DFT results

compound  space group  functional  bulk modulus B0 [GPa]
Al4As3Bi  P-43m, No. 215  PET-OMAD-S (machine-learned potential)  59
TiMoTe4  P-6m2, No. 187  rVV10  37
Na2TiTeO6  Fm-3m, No. 225  MACE-MPA-0 (machine-learned potential)  154
HfZrGa  P6_3/mmc, No. 194  PET-OMat-S (machine-learned potential)  108
TlCu3O2  P2, No. 3  MACE-MPA-0+D3(BJ) (machine-learned potential)  48
TiRuAl  P-62m, No. 189  GGA-PBEsol  176
Cu5Al3  Cmmm  GGA-PBEsol  141
PtTeI2  P2_1/m, No. 11  rVV10  20